DFT results

r2SCAN+rVV10 gives a substitutional W impurity at the Ta site (W_Ta) in TaNi6Zn (#123) (1 in every 4 substituted) a mean density of states in a window of roughly ±0.4 eV centred on E_F of 0.701 states/eV per atom. HSE12s gives a (100)-cut slab of Ta2WB2 (about 12 Å thick, orientation given in the ordered crystal's axes, with molybdenum in place of the outermost tantalum) a computed band gap of 0.0 eV. HSE predicts that the (11-20) surface of BaMgAu2 (#166) (14.1 Å thick layer) has a computed band gap of 0.0 eV. GGA-PBEsol gives YBi5Sc2O12 (#1) (remark: doubtful) a m_h* (harmonic average over directions) of 1.161 mₑ. MACE-MPA-0 (machine-learned potential) predicts that the (001) surface of Au8Cu (I4/mmm) (5.9 Å film) has a specific surface energy of 0.9 J m⁻². mBEEF predicts that Si2CGe (#26) has a mean density of states in a window of roughly ±0.4 eV centred on E_F of 0.068 states/eV per atom. r²SCAN predicts that the (010) surface of MgAu3Zn4 (C2/m) (7.3 Å film) has a specific surface energy of 1.1 J m⁻². r²SCAN predicts that the (11-20) surface of LaRhGe (P63/mmc) (8.5 Å film) has an E_vac − E_F of 3.8 eV. r2SCAN-L predicts that neutral Rh on the Ga site (Rh_Ga) (next to 4 Fe and 8 Rh) in FeRh4AuGa2 (#123) (relative to the pure elements, supercell of 32 atoms) (remark: doubtful: it includes the strain energy of another functional's geometry) has a formation energy of 2.1 eV. HSE gives a substitutional Ge impurity at the O site (Ge_O) (next to 2 Si) in Bi2Si3O9 (#176) (1 in every 18 substituted) (remark: doubtful: the cell isn't fully relaxed) a substitution energy of 8.2 eV. BEEF-vdW predicts that FeNiTi2O6 (#146) (remark: doubtful: the cell isn't fully relaxed) has a magnetic moment per atom of 0.6 μB per atom. HISS gives an atomically thin sheet of La2GeI2 (#166) (2-layer-thick film) a computed band gap of 0.9 eV. HISS predicts that the (100) surface of Cd4HgS4Te (#44) (8.5 Å thick layer) has an EA of 4.0 eV. GGA-PBEsol predicts that a neutral Pd interstitial in PdNi3Se6 (R3) (30-atom cell, from the pure elements) has a formation energy of 0.0 eV. HSE12s predicts that a (100)-cut slab of MgY4In3 (approximately 10 Å thick, {110} in cubic notation, with lead replacing the outermost indium) has a computed band gap of 0.0 eV. v2-sregTM predicts that LaSc2In3 (P4/mmm) has a computed band gap of 0.0 eV. SG4 gives Sn3Ge3Se2S2Te2 (#8) (remark: doubtful: it includes the strain energy of another functional's geometry) an enthalpy of formation of -0.3 eV per atom. r²SCAN gives ordered In0.375Ga0.625As (#6) an a of 7.157 Å, a lattice constant b of 4.120 Å and a c lattice constant of 13.67 Å. GGA-PBEsol predicts that Cs2TlTiBr6 (#139) has a total spin magnetic moment of the cell of 3 μ_B and a max. atomic spin moment m_s of 0.870 μ_B. HSE06+D3(BJ) gives the neutral Te vacancy (V_Te) (site 8 of 8) in Ti2Pd3Te8Se2 (#156) (supercell of 45 atoms) a mean density of states in a window of roughly ±0.4 eV centred on E_F of 0.436 states/eV per atom. HSE gives a substitutional Cl impurity at the S site (Cl_S) (site 1 of 3) in wurtz-stannite Ag2CdSiS4 (1 in every 16 substituted) (remark: doubtful: it includes the strain energy of another functional's geometry) a substitution energy of 1.4 eV. HSE06+D3(BJ) gives a substitutional Cu impurity at the Mg site (Cu_Mg) (site 2 of 2) in ordered Mg0.375Zn0.625O (#42) (1 in every 6 substituted) a computed widest band gap in the vicinity of the Fermi level of 3.004 eV, a computed HOMO-LUMO energy gap ΔE_HL of 3.004 eV, a total spin magnetic moment of the cell of 1 μ_B and a max. atomic spin moment m_s of 0.735 μ_B. PET-OMat-S (machine-learned potential) predicts that Zr2PdAl3 (#194) has an enthalpy of formation of -0.7 eV per atom. HSE gives Ti7Sn4 (#166) a computed band gap of 0.0 eV. r²SCAN predicts that BaAuZn2Ga (#107) has a mean density of states in a window of roughly ±0.4 eV centred on E_F of 0.452 states/eV per atom. GW (G0W0@PBE) predicts that the neutral O interstitial (O_i) in Sc3InAl3N7 (#8) (supercell of 42 atoms) has a computed widest band gap in the vicinity of the Fermi level of 2.896 eV and a computed HOMO-LUMO energy gap ΔE_HL of 2.896 eV. r²SCAN predicts that a substitutional Te impurity at the I site (Te_I) in Na2TcI6 (#148) (1 in every 24 substituted) has a mean density of states in a window of roughly ±0.4 eV centred on E_F of 0.730 states/eV per atom. SCAN gives the neutral K vacancy (V_K) (8-fold site) in K3CrO8 (#121) (relative to the pure elements, supercell of 24 atoms) (remark: doubtful: it includes the strain energy of another functional's geometry) a formation energy of 4.1 eV. r²SCAN gives BeHg2S3 (#36) a m_h* (harmonic average over directions) of 0.354 mₑ, a G_H of 25.72 GPa, a VRH Young's modulus of 68.72 GPa, a ν_H of 0.336, a polycrystalline P-wave velocity of 3.983 km s⁻¹ and a transverse sound velocity v_t of the polycrystalline aggregate of 1.980 km s⁻¹. r²SCAN gives neutral As on the Ni site (As_Ni) (4-fold site) in Y2IrNi3As4 (#115) (relative to the pure elements, supercell of 30 atoms) a formation energy of 1.3 eV. HSE12 predicts that the (101) surface of Nb4ZnSi (P4/mcc) (3.9 Å film) (remark: doubtful: it includes the strain energy of another functional's geometry) has a specific surface energy of 2.3 J m⁻². r2SCAN+rVV10 predicts that the neutral F vacancy (V_F) in LiTl2GaF6 (#164) (relative to the pure elements, supercell of 30 atoms) has a formation energy of 5.7 eV.